DFT results

* Ni₄Be₂BiTe (P4/nmm): r²SCAN+rVV10 average volume per atom 14.8 Å^3/atom